DFT results

interstitial F in a stack of amorphous HfO2 and amorphous SiO2 between TiN(001) electrodes with 1.7 more O per nm², 11.1 Å from the electrode's outer plane at interface 1 (with the amorphous HfO2) and 1.1 Å from the boundary between the oxides, in the amorphous HfO2, 8.6×10¹³ per cm²
functional: r2SCAN meta-GGA
remark: one site in one model
Bader charge transfer from defect to electrode, in electrons gained by the electrode: -0.51
fluorine Bader charge: -0.77 e
d$_{min}$ of the F atom (bond to Hf): 2.140 Å